Computed values

According to SevenNet-l3i5 (machine-learned potential), Zn6WO8 (space group Fm-3m) has a lowest zone-centre optic mode frequency (negative when imaginary) of 25.58 cm⁻¹.
According to optB88-vdW, Mo1 Se1 Te1 (space group P6_3mc) has a lowest zone-centre optic mode frequency (negative when imaginary) of 20.36 cm⁻¹.
According to DFT-PBEsol, Al1 Ga1 In1 Sb3 (space group P3m1) (uniaxial strain ε = +3.6% along [11-20]) has a lowest zone-centre optic mode frequency (negative when imaginary) of 32.13 cm⁻¹.
According to rev-vdW-DF2, As1 B3 N2 (space group Cm) has a lowest zone-centre optic mode frequency (negative when imaginary) of 237.5 cm⁻¹.
According to MACE-MPA-0 (machine-learned potential), Co3 Nb1 Ru2 (space group P3m1) has a lowest zone-centre optic mode frequency (negative when imaginary) of 60.79 cm⁻¹.
At the PET-OMat-S (machine-learned potential) level, Co1 Hf1 Si2 Ti1 (space group I-4m2) shows a lowest zone-centre optic mode frequency (negative when imaginary) of 107.6 cm⁻¹.
At the DFT (r2SCAN) level, 4H-Ag shows a lowest zone-centre optic mode frequency (negative when imaginary) of 49.99 cm⁻¹.
At the DFT-PBE level, Ga1 In3 P3 Sb1 (space group R3m) (biaxial ε_∥ = -1%, (0001) plane) shows a lowest zone-centre optic mode frequency (negative when imaginary) of 53.93 cm⁻¹.
According to MACE-MPA-0 (machine-learned potential), Co4 Si10 V1 (space group I4/mmm) has a lowest zone-centre optic mode frequency (negative when imaginary) of 96.82 cm⁻¹.
At the r2SCAN+D3(BJ) level, chalcopyrite CuGaSe2 (space group I-42d) shows a lowest zone-centre optic mode frequency (negative when imaginary) of 64.36 cm⁻¹.
At the DFT-PBE level, Se2 Sn3 Te1 (space group I4/mmm) shows a lowest zone-centre optic mode frequency (negative when imaginary) of -48.93 cm⁻¹.
According to DFT-PBEsol, Al1 Sb2 Tl1 (space group P-4m2) (at the lattice parameters of InAlSb2) has a lowest zone-centre optic mode frequency (negative when imaginary) of 29.35 cm⁻¹.